DFT results

r2SCAN0 predicts that MgCaTe2 [#123] has a computed band gap of 1.70 eV.
r²SCAN gives CsLaSSe [#160] a computed band gap of 2.63 eV.
HSE gives Ga2O3 [R3m] a computed band gap of 3.72 eV. In the lab, Ga2O3 (β) shows a band gap of 4.6 eV (bulk sample, REELS).
PBEsol+D3 predicts that CdMgAsO4F [#15] has a computed band gap of 2.58 eV.